First-principles data

* Ba6Bi3N2 in I4/mmm, +1% uniaxial strain along [110]: r2SCAN density of states N(E) averaged over approximately E_F ± 0.4 eV 1.197 states/eV per atom, strain energy 0.587 meV/atom, longitudinal stress in uniaxial tension (+) or compression (−) 0.396 GPa